Computed values

We ran PBEsol on IrPdNi2Si2Ge2 [Pm] (-0.75% biaxial strain in the (001) plane) and found that its longest center-to-vertex distance in the Si coordination polyhedron is 2.721 Å and its relative change in the (001) interplanar spacing is 0.814 %. When Si2N2O [Cmc21] (-1.2% biaxial strain in the (001) plane) is calculated with PBEsol, the longest center-to-vertex distance in the Si coordination polyhedron is 1.727 Å and the relative change in the (001) interplanar spacing is 0.235 %.